Relaxed structures from a DFT study of amorphous Ru48Si12O40; melt-quenched

They can include metastable forms, forms that only their symmetry keeps from distorting, and reference structures, such as a clean host or a free molecule. Many lattices were held, and may come from another functional. Learned potentials proposed many of the starting structures, and made any amorphous part.

A cell of the glass (56 O, 67 Ru and 17 Si atoms), relaxed in PBEsol with its volume free:
140
Lattice="12.2276 0 0 0 12.2276 0 0 0 12.2276" pbc="T T T"
Ru 3.439 4.551 0.047
Ru 1.1 11.865 0.021
O 3.371 11.589 0.13
Ru 11.292 4.734 0.214
O 5.206 8.046 0.496
Ru 8.633 3.942 0.596
O 8.274 10.398 0.64
O 2.426 7.945 0.723
O 6.634 3.985 0.779
Ru 11.111 0.383 0.983
Si 4.203 0.55 0.953
Ru 8.747 1.455 1.158
Ru 1.256 4.095 1.391
Si 3.884 8.236 1.392
Ru 10.01 10.412 1.548
Ru -0.001 9.056 1.611
O 1.013 10.778 1.721
O 3.059 1.363 1.821
Ru 10.865 2.714 1.831
O 4.272 4.153 1.833
Ru 9.993 7.809 1.832
O 5.25 12.006 1.928
Ru 0.995 1.481 1.985
Ru 12.068 6.473 2.029
O 3.888 9.722 2.016
Si 5.838 4.202 2.212
Ru 9.772 5.284 2.294
O 3.951 7.181 2.614
O 7.825 0.883 2.892
O 6.125 5.644 2.945
Si 4.647 10.851 2.89
Ru 9.866 0.402 3.087
Ru 11.921 11.248 3.086
O 6.484 3.147 3.268
Ru 1.837 5.851 3.497
Ru 1.911 3.217 3.64
Ru 11.889 4.425 3.557
Si 4.948 6.466 3.702
Ru 10.279 9.229 3.836
O 5.821 10.157 3.781
Si 6.91 1.754 3.948
O 3.47 11.464 3.867
Ru 11.897 1.81 4.021
Ru 0.254 8.141 4.094
O 9.2 5.054 4.159
O 1.182 10.018 4.171
Ru 10.329 6.773 4.284
O 5.478 1.114 4.459
O 3.814 5.682 4.534
O 5.746 7.577 4.608
O 3.693 3.146 4.689
O 10.371 11.148 4.708
Si 2.609 10.425 4.774
O 1.822 7.378 5.043
Si 5.408 9.106 4.962
O 3.732 9.201 5.054
O 9.305 8.207 5.24
O 7.879 1.892 5.269
Si 4.43 1.914 5.453
O 11.59 0.782 5.631
Ru 0.409 6.019 5.619
Ru 0.523 3.546 5.734
Ru 10.424 4.454 5.664
Ru 2.714 4.663 5.895
O 3.197 1.051 6.037
O 11.931 8.767 6.016
O 6.129 9.556 6.332
O 2.303 10.945 6.301
Si 10.67 11.573 6.336
O 7.163 11.956 6.578
Si 8.05 1.07 6.662
O 5.349 2.284 6.744
Ru 2.76 8.028 6.678
O 8.821 4.248 6.826
O 9.622 0.654 6.897
Ru 11.253 2.15 7.009
O 1.024 2.18 7.061
Si 3.138 12.094 7.124
O 9.678 10.389 7.209
Si 6.119 10.908 7.242
O 12.039 11.236 7.165
O 4.669 11.605 7.295
Ru 11.563 7.432 7.444
Ru 9.256 8.462 7.398
Ru 0.83 9.56 7.456
O 7.864 7.091 7.643
Ru 11.818 4.814 7.835
Ru 9.431 5.884 7.769
Ru 1.886 6.168 7.835
O 3.9 8.997 7.935
O 7.618 2.023 7.955
Ru 4.038 4.8 7.97
Si 6.098 2.731 8.107
O 6.109 4.365 8.053
Ru 1.88 3.517 8.199
O 2.318 0.169 8.483
Ru 9.507 3.424 8.538
Ru 4.429 7.167 8.536
O 6.62 10.539 8.732
Ru 2.477 8.554 9.25
Ru 10.002 10.118 9.245
Ru 11.852 2.747 9.416
O 5.356 2.199 9.487
Ru 7.666 6.902 9.575
Ru 12.164 8.893 9.606
O 9.725 12.049 9.617
Ru 10.071 7.519 9.72
Ru 1.257 11.05 9.661
Ru 0.401 6.434 9.825
O 5.841 7.928 9.763
Ru 5.639 5.19 9.943
Ru 1.665 1.418 9.985
Ru 3.666 3.396 10.021
Ru 10.595 4.976 10.062
O 4.614 11.632 10.079
Ru 3.061 5.962 10.194
Si 6.149 11.102 10.187
Ru 8.012 4.501 10.406
Ru 11.349 0.41 10.579
O 7.222 12.207 10.662
Ru 1.35 4.198 10.772
Si 3.278 11.002 10.787
O 3.469 9.337 10.928
Ru 10.031 2.728 11.071
Ru 7.892 1.722 11.252
Ru 5.983 3.121 11.258
O 6.189 9.952 11.322
Si 6.013 8.347 11.368
Ru 9.13 11.516 11.44
O 4.692 5.956 11.46
Ru 11.421 10.231 11.531
O 7.494 7.604 11.577
Ru 1.473 9.119 11.567
Ru 9.223 6.288 11.909
Ru 11.444 7.577 11.945
Ru 9.191 8.882 11.866
Ru 0.097 2.214 11.984
O 4.795 1.661 12.19
Ru 2.588 2.263 12.176
Ru 1.409 6.295 12.2

A cell of the glass (56 O, 67 Ru and 17 Si atoms), relaxed in PBEsol with its volume free:
140
Lattice="12.3432 0 0 0 12.3432 0 0 0 12.3432" pbc="T T T"
Ru 2.97 0.079 0.004
O 1.129 8.233 0.016
O 10.658 10.504 0.133
O 1.782 10.838 0.152
Ru 9.468 1.757 0.329
Ru 7.095 2.979 0.442
Ru 4.893 4.188 0.448
O 7.028 10.968 0.408
Ru 11.702 0.809 0.61
O 3.715 5.782 0.814
O 8.933 8.215 0.77
Ru 11.069 4.673 0.921
Si 5.875 9.942 0.964
Ru 7.338 0.494 1.155
O 6.755 6.645 1.28
O 1.945 3.46 1.429
O 4.683 10.929 1.486
O 0.26 5.888 1.781
Si 7.696 7.899 1.819
O 0.48 1.025 2.11
O 6.634 9.107 2.128
Ru 8.83 3.597 2.248
O 4.488 3.381 2.296
Si 2.905 3.576 2.744
O 10.523 4.377 2.672
O 2.901 9.58 2.687
O 2.67 12.098 2.67
Ru 6.463 3.822 2.844
Ru 8.789 1.377 2.859
Si 3.805 10.916 2.886
Ru 6.284 1.571 3.068
Si 1.095 12.29 3.143
Si 0.058 6.587 3.246
O 0.158 10.944 3.166
O 10.947 7.26 3.256
O 8.357 7.6 3.271
O 2.816 5.026 3.442
O 1.212 7.692 3.426
O 10.408 0.706 3.472
O 3.824 7.394 3.662
O 10.102 9.651 3.697
Si 2.594 8.439 3.762
O 2.563 2.523 3.933
O 8.008 4.202 3.961
Si 9.747 8.066 3.961
O 4.807 11.012 4.122
Si 11.439 10.388 4.267
O 0.138 5.468 4.396
Si 3.69 5.971 4.403
O 5.254 5.463 4.637
O 1.13 0.507 4.683
O 5.514 1.526 4.906
Si 1.516 2.034 5.077
O 0.141 2.917 5.069
Ru 7.459 1.517 5.19
O 2.585 9.114 5.229
O 12.229 9.308 5.171
O 7.369 10.664 5.244
Ru 9.902 0.825 5.33
O 11.034 11.513 5.384
Si 12.047 4.414 5.533
O 9.644 7.693 5.545
Ru 8.852 3.24 5.687
O 2.818 6.117 5.78
O 5.543 7.759 5.936
O 10.48 4.538 5.978
Si 5.933 6.208 5.984
Ru 5.645 10.909 5.954
O 7.562 6.094 6.145
O 3.616 11.237 6.471
Ru 8.02 11.901 6.507
O 2.17 2.092 6.588
O 0.627 7.461 6.62
Si 8.62 7.222 6.716
Si 0.217 9.019 6.72
Si 2.939 9.749 6.666
O 0.659 4.837 6.801
Si 1.582 6.184 6.832
Ru 5.732 1.039 6.9
O 5.182 5.362 7.17
O 7.872 8.597 7.278
Ru 10.361 11.376 7.266
O 1.44 9.938 7.36
Ru 5.81 9.003 7.459
Ru 10.338 1.725 7.555
O 3.865 8.859 7.619
O 11.248 9.531 7.562
Ru 7.879 2.214 7.876
Ru 3.738 2.397 7.945
Ru 9.786 4.151 7.93
O 9.476 6.445 7.915
Ru 5.848 3.759 8.138
Ru 1.267 1.574 8.317
O 2.234 6.27 8.333
Ru 4.018 12.051 8.26
Ru 6.442 11.297 8.517
Ru 3.663 4.899 8.611
Ru 8.621 9.697 8.846
Ru 8.777 -0.001 9.009
Ru 11.852 3.166 9.042
O 6.05 7.441 9.034
O 12.25 7.511 9.087
Ru 5.772 1.357 9.308
Ru 1.377 11.627 9.268
Ru 11.399 0.482 9.417
Ru 10.98 10.304 9.471
Ru 10.298 7.614 9.575
Ru 8.654 5.438 9.768
Ru 9.516 2.334 9.927
Ru 1.885 3.528 9.909
Ru 5.677 9.299 9.927
Ru 5.812 5.695 9.973
Ru 3.168 1.125 10.079
Ru 1.106 6.127 10.085
O 3.719 8.958 10.126
Ru 7.174 3.462 10.223
Ru 7.687 7.719 10.229
Ru 4.633 3.423 10.373
Ru 11.175 5.19 10.579
Ru 4.92 11.675 10.636
Ru 0.087 8.602 10.704
Ru 2.664 10.407 10.812
Ru 7.523 10.879 10.773
Ru 7.564 1.044 11.092
Ru 0.949 1.075 11.058
Ru 3.248 5.379 11.233
Ru 2.652 7.777 11.169
Ru 9.579 9.264 11.283
Ru 9.904 11.965 11.401
Ru 11.525 2.764 11.516
Ru 12.33 11.09 11.486
Ru 9.165 4.07 11.837
Ru 9.541 6.703 11.796
Ru 7.184 5.545 11.974
Ru 5.167 1.483 12.076
Ru 2.855 2.673 12.104
Ru 0.967 4.442 12.057
O 5.364 8.889 12.162
Ru 12.221 6.706 12.309
Ru 5.002 6.92 12.314

A cell of the glass (56 O, 67 Ru and 17 Si atoms), relaxed in PBEsol with its volume free:
140
Lattice="12.2149 0 0 0 12.2149 0 0 0 12.2149" pbc="T T T"
O 5.101 2.44 0.077
Si 2.662 11.46 0.081
Ru 8.57 2.056 0.162
Ru 7.22 10.108 0.196
Ru 10.875 1.008 0.297
Si 1.624 4.08 0.274
O 3.211 4.376 0.26
O 0.832 5.525 0.336
Ru 8.211 7.071 0.418
O 1.168 11.111 0.565
Ru 11.432 8.684 0.742
O 10.974 3.914 0.849
Ru 10.552 5.898 0.838
Si 4.505 3.677 0.931
O 5.665 4.816 1.026
Si 4.527 9.505 1.093
O 3.642 10.855 1.258
O 1.324 3.143 1.546
O 8.375 3.641 1.458
Ru 7.389 0.268 1.577
O 3.728 8.184 1.571
Ru 9.371 10.026 1.718
O 6.615 7.089 1.888
O 5.916 9.705 1.915
Ru 11.888 11.138 1.895
Ru 9.995 2.763 2.245
O 11.868 7.165 2.235
O 4.103 3.193 2.398
Si 5.913 5.707 2.382
Ru 9.842 0.195 2.548
Ru 9.826 7.599 2.488
O 6.404 1.552 2.711
Ru 8.81 5.315 2.666
Ru 7.59 8.654 2.874
O 4.44 6.029 3.014
Si 3.617 7.422 3.005
Si 0.898 3.394 3.087
O 11.768 2.529 3.291
O 0.629 4.961 3.335
O 2.074 7.18 3.302
O 0.878 11.705 3.292
O 6.817 4.87 3.448
Si 0.594 6.561 3.43
Ru 7.799 11.085 3.623
O 3.662 0.835 3.65
Si 3.627 2.483 3.749
Ru 8.014 1.604 3.901
Ru 5.5 10.174 3.994
Ru 5.636 0.318 4.102
O 2.086 2.902 4.073
O 4.363 8.401 4.123
Ru 9.658 9.493 4.27
Ru 2.615 11.333 4.41
Ru 11.435 11.433 4.356
Ru 9.156 3.948 4.572
Ru 10.494 1.763 4.65
Ru 8.57 7.047 4.706
O 4.68 3.015 4.898
O 12.196 6.979 4.89
O 1.688 9.791 4.852
Ru 6.72 3.723 5.14
Ru 0.004 9.097 5.204
Ru 9.241 11.987 5.364
Ru 10.581 5.932 5.525
Ru 7.416 9.252 5.548
O 1.813 0.21 5.77
Si 4.666 8.066 5.758
O 3.554 6.911 5.9
O 6.225 7.543 5.888
Ru 4.47 11.191 6.098
Ru 4.58 1.45 6.225
Ru 0.02 0.765 6.34
Ru 6.79 12.097 6.305
Ru 8.574 2.093 6.38
O 2.057 4.962 6.36
O 0.354 2.91 6.507
Ru 10.713 3.683 6.472
Ru 9.872 8.351 6.46
Ru 8.291 4.813 6.828
O 4.334 9.292 6.779
O 2.917 2.396 6.87
O 6.325 4.298 6.921
Ru 11.134 10.636 6.854
Si 1.762 3.542 7.055
Si 2.578 6.344 7.068
Ru 8.648 10.66 7.433
Ru 2.576 0.485 7.53
O 1.362 7.298 7.522
Ru 7.753 7.273 7.478
Ru 6.314 2.392 7.556
Ru 10.111 0.633 7.696
Ru 12.005 8.385 7.723
Ru 6.271 9.961 7.825
Ru 10.054 6.319 7.927
Ru 5.223 0.053 8.329
O 3.597 6.065 8.313
O 2.124 11.031 8.269
Ru 7.714 0.638 8.614
O 6.379 8.097 8.634
Ru 9.688 3.357 8.68
O 1.712 3.873 8.655
Ru 9.609 8.629 8.89
Ru 0.51 10.502 8.879
Ru 11.957 0.816 9.244
O 4.853 10.461 9.207
O 1.753 1.276 9.29
O 5.955 3.08 9.284
O 11.455 2.964 9.421
Ru 8.228 5.365 9.364
Ru 10.319 11.065 9.425
Si 2.008 2.805 9.826
Si 3.629 6.612 9.836
O 3.621 8.24 9.847
Ru 7.921 10.424 9.897
Ru 7.601 2.995 10.132
Ru 9.565 1.229 10.222
Ru 7.586 7.833 10.223
O 3.564 2.739 10.255
O 11.883 6.608 10.313
O 5.185 0.551 10.414
Ru 11.628 8.759 10.36
Si 4.098 9.666 10.38
O 2.232 6.171 10.531
O 4.808 5.972 10.712
Ru 9.877 6.627 10.704
O 2.881 10.576 10.941
Ru 7.158 0.429 11.055
Ru 6.635 5.656 11.076
O 0.108 0.621 11.24
Si 4.23 1.6 11.199
O 1.155 3.276 11.152
Ru 10.725 3.294 11.204
Si 0.951 6.659 11.35
Ru 11.742 10.918 11.54
Ru 9.373 9.051 11.571
O 5.059 9.406 11.741
Ru 8.651 4.654 11.893
O 0.973 8.195 11.907
Ru 9.181 11.518 11.923
O 3.059 0.795 12.029
